At the DFT (PBEsol) level, SiGe3O8 (C2) (+2% uniaxial strain along [100]) shows a distance from O to its farthest first-shell neighbor of 1.758 Å and a mean lateral strain ε_lat of -0.327 %.

At the DFT (r2SCAN) level, ordered Mg0.375Zn0.625O (No. 6) (+2% uniaxial deformation along [001]) shows a distance from O to its farthest first-shell neighbor of 1.997 Å and a mean lateral strain ε_lat of -0.714 %.

According to DFT (PBE), CdZn5O6 (No. 8) (under biaxial strain of -1.5% in the (010) plane) has a distance from O to its farthest first-shell neighbor of 2.191 Å and a (010) out-of-plane strain of 1.720 %.

At the DFT (PBE) level, IrMoO5 (No. 38) (under biaxial strain of +4.5% in the (001) plane) shows a distance from O to its farthest first-shell neighbor of 2.092 Å and a (001) out-of-plane strain of -1.593 %.